| crystal | system | functional | remark | d_min(O_ads···H_surf), nonbonded [Å] |
|---|---|---|---|---|
| acetone adsorbed on Si(111), with one H on each top Si atom | coverage 0.87 per nm², intact | r2SCAN+rVV10 | at best metastable, as a reacted form is lower in r2SCAN+rVV10 | 2.69 |